{"compound": "hexagonal Zn₄MgY", "space_group": "P6/mmm, #191", "method": "r²SCAN", "C11 [GPa]": 149, "C12 [GPa]": 45.2, "C13 [GPa]": 48.0, "C33 [GPa]": 93.0, "C44 [GPa]": 44.9}